Simulation summary

WC gives a neutral platinum vacancy (site 1 of 3) in Pt3PdSi4 [Pm] (32-site supercell, all Δμ = 0 relative to the elemental phases) (remark: doubtful: it includes the strain energy of another functional's geometry) a formation energy of 1.86 eV.

r2SCAN+rVV10 gives a neutral magnesium vacancy in MgCuP [Pnma] (24-site supercell, all Δμ = 0 relative to the elemental phases) (remark: doubtful: it includes the strain energy of another functional's geometry) a formation energy of 1.81 eV.

r²SCAN gives a neutral oxygen vacancy (site 1 of 5) in MgZn4O5 [R3m] (30-site supercell, all Δμ = 0 relative to the elemental phases) a formation energy of 4.71 eV.

PBEsol gives a neutral Ti vacancy in TiW [P21/m] (32-atom cell, Ti-rich) a formation energy of 3.04 eV.